DFT results

RbIrCdIn2 (P4/mmm) by r²SCAN → formation energy per atom -0.28 eV atom⁻¹
Ti2Pd2Pt5 (C2/m) by r²SCAN → electron occupation of the 3d subshell per titanium atom 2.7, centre of gravity of the occupied Ti 3d states with respect to the Fermi energy -2.60 eV, electron occupation of the 4d subshell per palladium atom 9.2, centre of gravity of the occupied Pd 4d states with respect to the Fermi energy -3.21 eV, electron occupation of the 5d subshell per platinum atom 9.0, centre of gravity of the occupied Pt 5d states with respect to the Fermi energy -3.48 eV
Ce2NpTaN6 (P21/c) by r²SCAN → magnetization 0.17 T, P(EF) 100 %
CuScS2 (C2/m) by r²SCAN → NN Cu–S separation 2.23 Å, NN Sc–S separation 2.55 Å
Sc4Mg3Cu (P4/mmm) by r²SCAN → Drude plasma energy ħΩ_p 3.62 eV, √⟨v_F²⟩ 3.86 ×10⁵ m/s, resistivity–mean free path product (ρλ) 15.8 ×10⁻¹⁶ Ω m², min. plasma freq. 2.33 eV, largest principal value of ωp 4.11 eV, resistivity–mean free path product along the best axis 12.9 ×10⁻¹⁶ Ω m²
Fr2AgAmBr6 (Fm-3m) by r2SCAN+rVV10 → electric field gradient Vzz at Fr -0.66 ×10²¹ V/m², EFG asymmetry (Fr) 0.04, electric field gradient Vzz at Ag -0.27 ×10²¹ V/m², EFG asymmetry (Ag) 0.39, electric field gradient Vzz at Br 13.5 ×10²¹ V/m², EFG asymmetry (Br) 0.10
Cu5AlSi2 (Pbam) by r²SCAN → Drude plasma energy ħΩ_p 6.64 eV, √⟨v_F²⟩ 8.98 ×10⁵ m/s, resistivity–mean free path product (ρλ) 10.5 ×10⁻¹⁶ Ω m², min. plasma freq. 6.52 eV, largest principal value of ωp 6.72 eV, resistivity–mean free path product along the best axis 10.2 ×10⁻¹⁶ Ω m²
Cu5Al (C2/m) by r²SCAN → shear modulus G 52.8 GPa, E 142 GPa, Poisson coefficient 0.35, density 8.04 g/cm³, bulk modulus 155 GPa, universal anisotropy index (5G_V/GR + KV/KR − 6) 3.3
Zr2NbGa (P4/mmm) by r²SCAN → interband imaginary permittivity ε″ at 0.5 eV 70, interband imaginary permittivity ε″ at 0.75 eV 46, interband imaginary permittivity ε″ at 1 eV 41, interband imaginary permittivity ε″ at 1.25 eV 34, interband imaginary permittivity ε″ at 1.5 eV 33, interband imaginary permittivity ε″ at 2 eV 23
Na6BaI8 (Fm-3m) by r2SCAN+rVV10 → electron band mass 0.30 m0
BaCO3 (barium carbonate) (C2/c) by r²SCAN → conduction-band density-of-states effective mass 1.2 m0, effective conduction band density of states (300 K) 3.1e+19 per cm³, energy separation to the next conduction band 0.59 eV, hole effective mass mp* 3.8 m0, density-of-states mass md* for holes 4.7 m0, valence band effective density of states Nv at room temperature 2.6e+20 per cm³
B8O (Pm) by r²SCAN → electron band mass 0.78 m0
Li3NbO4 (lithium orthoniobate) (P2/c) by r2SCAN shifted to the HSE06 gap → long-wavelength refractive index 1.98, clamped-ion dielectric permittivity ε(∞) 3.92, index of refraction n for 589 nm light 2.02, double refraction at long wavelengths 0.058, birefringence at 589 nm 0.063, reciprocal dispersive power 34
Nb12AuGa3 (Pmmm) by r²SCAN → electron occupation of the 4p subshell per gallium atom 2.3, centre of gravity of the occupied Ga 4p states with respect to the Fermi energy -2.74 eV
Mg4RhPd (P4/mmm) by r²SCAN → Rh-4d N(EF) per eV per Rh atom 0.28, Pd-4d N(EF) per eV per Pd atom 0.16
Gd2(C2O4)(HPO3)2·4H2O (P-1) by r²SCAN → hole effective mass mh* at 5° from [001] 6.2 m0, hole effective mass at 23° from [1−10] 45 m0